Computed values

Crystal & Space group & System & Theory & Density of states within about 0.4 eV of the Fermi level [states/eV per atom] \\
\hline
Au$_{18}$Cu$_{17}$Ag & R3m, #160 & - & r²SCAN+rVV10 & 0.298 \\
Cu$_3$SbTe$_4$ & Pmn2$_1$, #31 & Mo atom occupying a Sb lattice site, 1 in 4 & HSE & 0.246 \\